crystal, system, functional, remark, result
L12 Al3Sc(111) / 6 atomic planes of rock-salt TiN(001) / L12 Al3Sc(111) junction, "bottom → top, 3:10:3 in-plane cells, strain ε_max = 2.3%, 0° between close-packed rows, aligned leads", r²SCAN, an idealized interface, net Bader charge per area of the lower Al3Sc 1.0 e/nm²; net Bader charge per area of the TiN -1.6 e/nm²; net Bader charge per area of the upper Al3Sc 0.6 e/nm²
L12 Al3Sc(111) / 4 atomic planes of hcp Ru(0001) / L12 Al3Sc(111) junction, "stack listed bottom to top, 3:13:3 surface unit cells, maximum strain 1.8%, twist between close-packed rows of successive crystals 16° then 16°, leads aligned", r²SCAN, an idealized interface, net Bader charge per area of the lower Al3Sc 9.9 e/nm²; net Bader charge per area of the Ru -19.8 e/nm²; net Bader charge per area of the upper Al3Sc 9.9 e/nm²
the L12 Al3Sc(111) / MnP-type NiSi(010) junction, "listed from the bottom up, strained by up to 1.9%, each crystal's close-packed rows turned from the last one's by 14°", r²SCAN, an idealized interface, net Bader charge per area of the lower Al3Sc 8.3 e/nm²; net Bader charge per area of the upper NiSi -8.3 e/nm²
L12 Al3Sc(111) / about 5 Å of melt-quenched TaN / L12 Al3Sc(111) junction, "lowest-energy of 3 small samples, listed bottom to top, close-packed rows parallel, both leads aligned", r²SCAN, a learned potential made the glass; the film has reacted with the leads, net Bader charge per area of the lower Al3Sc 8.2 e/nm²; net Bader charge per area of the TaN -15.8 e/nm²; net Bader charge per area of the upper Al3Sc 7.6 e/nm²